| Compound | Space group | Case | Theory | Result |
|---|---|---|---|---|
| Mg3CdTe4 | P-43m | Nb on Cd's site, an ordered alloy | r²SCAN+rVV10 | r_min(Nb–Te), charge state q = 0 2.83 Å; displacement of Nb from the lattice site in charge state 0 0.15 Å |
| BiSbTe₃ | P2/m, monoclinic | Nb_Sb defect, alloy with ordered site occupancies | DD-RSH-CAM | r_min(Nb–Te), charge state q = -1 2.87 Å; displacement of Nb from the lattice site in charge state -1 0.14 Å |